Computed values

compound  symmetry  case  functional  result  observed
TaCoPtAl5  Pmm2  -  PBEsol  elastic Debye temperature 431.5 K  -
Ba3Al2Se6  I4/mmm  -  MACE-MPA-0 (machine-learned potential)  elastic constant C44 14.16 GPa; Poisson's ratio (Hill average) 0.305; longitudinal speed of sound in a polycrystal 3.722 km/s; transverse speed of sound in a polycrystal 1.973 km/s; elastic Debye temperature 211.6 K  -
CoNi3  I4/mmm  at the lattice parameters of PtNi3  r²SCAN  bulk modulus 101 GPa  -
barium difluoride  P4/nmm  -  HSE06+BSE  binding energy of the lowest direct exciton 1.224 eV; energy of the lowest bright exciton 7.255 eV; refractive index at 589 nm with excitons 1.658  BaF2 (Fm-3m): refractive index = 1.5 (emission peak 310 nm)